tetragonal ZrSnTe (space group P4/nmm, tetragonal) / r²SCAN / atomic volume: 24.6 A^3/atom